First-principles data

Task: estimate the rev-vdW-DF2 result for monoclinic SSe4TaTeZr2 [Cm, no. 8] (remark: doubtful: it includes the strain energy of another functional's geometry).
Answer: energy of mixing from Zr2TaSe5Te and Zr2TaS5Te in the Cm structure 1.532 meV/atom

Q: What does rev-vdW-DF2 give for Zr2TaSeS4Te [Cm] (remark: doubtful: it includes the strain energy of another functional's geometry)?
A: The energy of mixing from Zr2TaSe5Te and Zr2TaS5Te in the Cm structure is -3.914 meV/atom.